Calculated properties

Ba3Au4Al4 [Immm], spin-orbit: if heavy by derived from Eliashberg theory (on r²SCAN's linear response, with PBEsol's spin-orbit correction) → pair-breaking current density in the absence of defects 7 MA/cm²